DFT results

compound; functional; remark; log10 of the rate constant for desorption in s⁻¹ at 200 °C; log10 of the rate constant for desorption in s⁻¹ at 300 °C; log10 of the rate constant for desorption in s⁻¹ at 400 °C
AlH2(N(CH3)2) adsorbed on the Mo(110) surface; detailed balance with unit sticking on RPBE//rev-vdW-DF2; the same calculation in rev-vdW-DF2 missed its lab check on binding energies; -2.5; 1.1; 3.5